Calculated properties

OH-covered a-SiO$_2$ with 4.1 OH nm⁻², reaction O-H* + O-VCl3* → (O)2VCl2* + HCl (later ligand exchange; following O-H* + VCl4 → O-VCl3* + HCl; the grafted V is bonded to one O and one OH of the surface), surface supercell of 1.45 nm²
functional: rev-vdW-DF2//r²SCAN+rVV10
remark: r2SCAN+rVV10 missed its lab check on barriers; one patch of a glass that a learned potential made
activation energy: 0.80 eV
barrier for the back reaction of the adsorbed products: 0.48 eV